DFT results

RPBE predicts that BaSrTi2O6 (space group No. 38) has an average volume per atom of 13.4 A^3/atom.